Simulation summary

When CuZn3O(PO4)2 (C2/m) is calculated with DFT (r2SCAN), the largest site-resolved magnetic moment is 0.72 μB, the saturation magnetic polarisation J_s is 0.00 T and the energy of the lowest non-ferromagnetic order relative to the ferromagnetic state is -12 meV per magnetic atom. When Ti7Sn4 (R-3m) is calculated with DFT (r2SCAN), the largest site-resolved magnetic moment is 0.72 μB, the saturation magnetic polarisation J_s is 0.00 T and the absolute value of the spin polarization at E_F is 0.00 %. We ran DFT (r2SCAN) on Cr2MnFeAl2 (P4mm) and found that its largest site-resolved magnetic moment is 3.66 μB, its saturation magnetic polarisation J_s is 0.91 T and its absolute value of the spin polarization at E_F is 25 %. When FeGa35N36 (P3m1) is calculated with DFT (r2SCAN), the largest site-resolved magnetic moment is 3.61 μB, the saturation magnetic polarisation J_s is 0.00 T and the energy of the lowest non-ferromagnetic order relative to the ferromagnetic state is -4 meV per magnetic atom.